compound	symmetry	case	method	remark	⁹⁵Mo Fermi contact coupling [MHz]	anisotropic ⁹⁵Mo hyperfine constant b (A∥ = a + 2b) [MHz]
monoclinic ZrO2	No. 14	Mo substituting for Zr, charge -1, spin 3/2, about C1 symmetry, nucleus: Mo with 6 O at 2.03 to 2.25 Å, part of the defect and with the most spin	HSE	transition-metal guests' couplings missed their lab check; the orbital term is left out, and may be large	93.2	-2.07